hydroxylated α-Al₂O₃(11̄02) with 4.1 terminal and 4.1 bridging OH per nm², etch step *Al + *OH + HF(g) + HF(g) → *Al-F + HF(g) + H2O(g) (HF turning OH into H2O, with a second HF as the proton's relay), simulation box with 1.22 nm² in-plane area / r2SCAN+rVV10 (remark: the saddle covers only a later part of the step; so low a frequency is only rough) / lower limit on the imaginary-mode frequency νi at the saddle point 170 cm^-1
H-terminated Ge(100)-(2×1) (one H per dimer atom), etch step (*Ge)2(*GeH)Ge(NH2) + H2O(g) → (*Ge)2Ge(NH2)(OH) + *GeH2 (H2O breaking the Ge-Ge dimer bond), simulation box with 1.28 nm² in-plane area / r2SCAN+rVV10 (remark: so low a frequency is only rough) / lower limit on the imaginary-mode frequency νi at the saddle point 128 cm^-1
pristine GaN(101̄0), etch step (*N)2(*NH)GaF → the surface without it + GaF(g) (GaF leaving; once the site has reacted with 1 HF), simulation box with 0.99 nm² in-plane area / r2SCAN+rVV10 (remark: it's only for a move to another site; the saddle may be that of another motion; so low a frequency is only rough) / lower limit on the imaginary-mode frequency νi at the saddle point 30 cm^-1
bare rutile SnO2(110), etch step Br2(g) → Br (on 1 O) + Br (on 1 Sn) (Br2 breaking its Br-Br bond), 1.29 nm² cell / r2SCAN+rVV10 (remark: may be too low, as electrons may enter the slab's coarsely sampled conduction band; sensitive to the slab's thickness; so low a frequency is only rough) / lower limit on the imaginary-mode frequency νi at the saddle point 68 cm^-1
α-cristobalite SiO₂(101) slab with 4.9 single Si–OH groups per square nanometer of surface, reaction O-SiH2I* + OH → O-SiHI* + H2O (hydrogen abstraction by a radical; following O-H* + SiH2I2 → O-SiH2I* + HI; the grafted Si is bonded to one O of the surface), simulation box cross-sectional area: 1.63 nm2 / r2SCAN+rVV10 (remark: the saddle may be that of another motion; so low a frequency is only rough) / lower limit on νi of the TS imaginary mode 149 cm^-1
bare Cu2O(111), reaction TiCl4 → TiCl3* + Cl* (dissociative adsorption), simulation box cross-sectional area: 1.24 nm2 / r2SCAN+rVV10 (remark: other bonds change too; so low a frequency is only rough) / lower limit on νi of the TS imaginary mode 99 cm^-1
H-terminated Si(100)-(2×1) with one H per dimer atom, reaction Si-H* + PCl3 → Si-PCl2* + HCl (ligand exchange on a hydrogen-ended surface), simulation box cross-sectional area: 1.18 nm2 / r2SCAN+rVV10 (remark: so low a frequency is only rough) / lower limit on νi of the TS imaginary mode 191 cm^-1